First-principles data

| Crystal | Symmetry | Case | Functional | Calculated electronic band gap [eV] | observed |
|---|---|---|---|---|---|
| zinc blende aluminium arsenide | F-43m | at 3 GPa | GW (G0W0 from PBEsol) | 1.93 | AlAs (zincblende, F-43m) at ambient pressure: band gap 2.13 eV (300 K, indirect) |
| InAl₂P₂As | I-4m2 | ε_biax = -1.5% in the (001) plane | HSE06@PBE | 2.04 | - |